Calculated properties

r2SCAN+rVV10 run on Ge3SbAs2 in C2/m, #12 finished: bulk modulus B = 31 GPa